Calculated properties

MgHfZrCu [P4mm] | r2SCAN meta-GGA (remark: metallic, and in good metals electrons carry most of the heat) | Pugh ratio (K/G): 1.59 | longitudinal speed of sound: 4.45 km/s | shear wave velocity: 2.60 km/s | mean sound velocity vm: 2.89 km/s | Debye temperature: 318 K | minimum lattice contribution to the thermal conductivity: 0.74 W/m-K